matlockite (PbFCl), (100) surface, 10.2 Å thick; revPBE (remark: doubtful: it includes the strain energy of another functional's geometry); surface formation energy 0.13 J m⁻²